A C atom (bonded to 3 H and C) of intact adsorbed acetylacetone (enol) on RuAl(110) (clean surface) (coverage 1.00 per nm²) was studied in r²SCAN on r²SCAN+rVV10 geometries, where its Bader atomic charge q(C) in the electronic ground state equals -0.01 e, its final-state Bader charge of C, including the core-hole charge equals -1.12 e and its increase in the adsorbate's Bader electron population with the core hole (an overestimate of the charge transfer) equals 0.57.

An O atom (bonded to 1 In, 1 Ga and 2 Zn at 1.89 to 2.22 Å) in amorphous InGaZnO4 generated with a cooling rate of 270 K/ps (defect-free, quenched sample 6) was studied in LAK on r²SCAN geometries (remark: such values missed their lab check; a learned potential made the glass), where its electric quadrupole coupling constant C_Q of the O-17 nucleus equals 3.02 MHz.

The etch reaction NiCl2(s) + 2 NMe3(g) → NiCl2(NMe3)2(g) of NiCl2 in its bulk form (R-3m) was studied in RPBE//r²SCAN+rVV10 (remark: only r2SCAN+rVV10 has a lab check's verdict), where its energy of the overall reaction per atom removed equals -0.26 eV.

HfCl4 adsorbed on a full inhibitor layer of hexafluoroacetylacetone (enol) (bound by Hhfac + NH2* → C5HO2F6* + NH3; 1.7 per nm²), less one molecule per cell, on amorphous Si3N4 with 4.3 NH2 and 4.3 NH per nm² (1.16 nm² cell) was studied in r²SCAN+rVV10 (remark: not checked against measurements; one patch of a glass that a learned potential made; the slab has a lower form), where its molecular adsorption energy (negative if bound) equals -1.86 eV.

V_O with added Cl near the a-Al2O3/a-InGaZnO4 interface (5.1 Å into the amorphous Al2O3 from interface 1) was studied in r2SCAN (remark: one site in one model; not checked against measurements), where its binding energy with respect to atomic Cl (positive = exothermic binding), q = +1 → +1 equals 4.08 eV.

Si-doped t-ZrO2 (P42/nmc, 6.25% Si on cation sites) (stress-free, one quasi-random Zr30Si2O64 cell) was studied in PBEsol (remark: not checked against measurements), where its one third of the trace of the optical dielectric tensor equals 5.44.

A free-standing 0.44 nm diameter [001] nanowire of MoSi2 (I4/mmm) (9 atoms per repeat, as Mo3Si6) was studied in RPBE on rescaled r²SCAN geometries (remark: not checked against measurements; partly reconstructed from the ideal cut), where its E − E_bulk per atom at 0 K equals 1.485 eV per atom and its excess energy per unit nominal surface area at 0 K equals 1.94 J/m2.

A Zn atom (bonded to 4 O; to 5 O without the defect; 3.94 Å from the defect) at interstitial H (charge -1; as H on metal; nearest metals Zn at 1.7 Å, In at 1.8 Å, In at 2.7 Å, Zn at 3.3 Å and In at 3.4 Å) in a-InGaZnO (In:Ga:Zn = 1:3:6) was studied in r2SCAN (remark: such values missed their lab check; a learned potential made the glass; usually not the lowest form at this charge; the sign means little, as η is near 1), where its electric quadrupole interaction constant C_Q(⁶⁷Zn) equals 17.8 MHz and its quadrupolar asymmetry parameter η_Q equals 0.92.

Within harmonic transition-state theory on RPBE//rev-vdW-DF2, CH4* dissociation to CH3* and H* on the Mo/N termination of β-Mo2N(001) is found to have a log10(k_rev/s⁻¹) at 300 °C, per site at unit coverages of 7.0 and a common logarithm of the reaction probability per molecule striking the surface from the gas at 300 °C of -10.8.

Within r2SCAN, an O atom (bonded to 3 Ga; 3.57 Å from the defect) at an O vacancy holding one H (charge -1; as H on metal; the missing O was bonded to 3 Ga; nearest metals Ga at 1.1 Å, Ga at 1.6 Å, Ga at 2.5 Å, Ga at 3.1 Å and Ga at 3.4 Å) in amorphous Ga2O3 (remark: not checked against measurements; a learned potential made the glass; metals trap two of the electrons, and in HSE06 such forms are almost never as stable as charge +1; without the cell's charged background, about 0.2 eV higher per unit of positive charge; with the core hole its sign may differ) is found to have an O 1s binding energy shift in the initial-state approximation, relative to the O mean in the pristine film of 0.10 eV and an initial-state contribution to the O 1s binding energy shift, referenced to the same atom with no defect present of 0.10 eV.

Within ωB97M-V//ωB97X-D3(BJ), gaseous SiH2(nBu) (name: butyldihydridosilicon) is found to have a weight of Si-centered 3p orbitals in the relaxed anion's excess-electron orbital of 71 %, a weight of Si-centered 3s orbitals in the relaxed anion's excess-electron orbital of 17 %, a weight of H-centered 1s orbitals in the relaxed anion's excess-electron orbital of 5 %, a weight of C-centered 2p orbitals in the relaxed anion's excess-electron orbital of 4 % and a r.m.s. radius of the attached electron's orbital in the geometry-optimised anion of 1.9 Å.

Within HSE06-D3(BJ)//r²SCAN+rVV10, bis(ethylcyclopentadienyl)ruthenium adsorbed on a full inhibitor layer of butylphosphonic acid (bound by BuPO3H2 + OH* → PC4H10O3* + H2O; 1.4 per nm²), less one molecule per cell, on native oxide of tungsten, modeled as amorphous WO3 with 4.1 OH per nm² (1.46 nm² cell) (remark: not checked against measurements; one patch of a glass that a learned potential made) is found to have a molecular adsorption energy (negative if bound) of -1.49 eV.